Simulation summary

the reaction Al(C2H5)3* + RuF5* → Al(C2H5)3F* + RuF4* on Al-terminated RuAl(100)
functional: harmonic transition-state theory on optB88-vdW//rev-vdW-DF2
remark: the same calculation in rev-vdW-DF2 missed its lab check on barriers; a lower minimum lies just before the saddle; only an estimate, as no saddle converged; further bonds break past the saddle
log10 of the forward reaction rate per site in s⁻¹ at unit coverages and 200 °C: 11.6
log10 of the forward reaction rate per site in s⁻¹ at unit coverages and 300 °C: 11.9
log10 of the forward reaction rate per site in s⁻¹ at unit coverages and 400 °C: 12.1

alpha-GeSe (Pnma), interstitial Zn
functional: DD-RSH-CAM
Zn–Se nearest-neighbour bond length for charge +2: 2.45 Å
Zn–Se nearest-neighbour bond length for charge 0: 2.46 Å

bare (0001) β-Si<sub>3</sub>N<sub>4</sub>, intact adsorbed pyridine, coverage = 0.67/nm2
functional: r2SCAN on r2SCAN+rVV10 geometries
remark: the surface is metastable, as it has a lower form
change in the vacuum energy level from the adsorbate-free to the adsorbate-covered surface: -0.45 eV

cubic diamond (C), substitutional Sb, total magnetic moment 0 μB for q = +1 and 1 μB for q = 0
functional: r2SCAN
remark: one charge would lose its carrier to a band; depends on the cell's size; such values missed their lab check
free-to-bound emission linewidth at 0 K (hole capture in charge state 0): 0.17 eV